Computed values

## Cs3SnPb2Br9 (space group P-3m1)
MACE-MPA-0 (machine-learned potential) results
ΔE_f: -1.43 eV atom⁻¹

## HfSnSe2Te2 (space group Pm), sheet, 2 layers
LDA results
remark: doubtful
vacuum work function: 5.64 eV